DFT results

Q: What does ωB97M-V//ωB97X-D3(BJ) give for gaseous Pt(CO)2(NMe3) (name: dicarbonyl(trimethylamine)platinum)?
A: The energy of the optimised cation relative to the vertically ionised molecule is -1.05 eV.

Task: estimate the ωB97M-V//ωB97X-D3(BJ) result for gaseous Sb(SiMe3)Cl2 (name: dichloro(trimethylsilyl)antimony).
Answer: energy of the optimised cation relative to the vertically ionised molecule -0.49 eV and E(anion, optimized) − E(anion, neutral geometry) -1.58 eV